{"compound": "(111)-oriented copper with 9.1 × 10¹⁴ nitrogen atoms/cm² added to its bare surface", "system": "recoil ejection of N from the surface, outermost surface N, 3-fold coordinated to Cu, one run after a 5.748 eV kick straight out along the normal, lateral cell area 0.66 nm², 0 K", "method": "r2SCAN molecular dynamics", "maximum restoring force F_max on N [eV/Å]": 4.72, "height gained by the nitrogen atom at the force maximum [Å]": 0.62, "θ_exit (from the surface normal, as the N comes clear) [degrees]": 18, "in-plane kinetic energy of N on leaving the surface [eV]": 0.02, "E_k(slab) when the N gets clear of the surface [eV]": 0.48, "maximum atomic displacement in the slab as the N atom clears the surface [Å]": 0.47}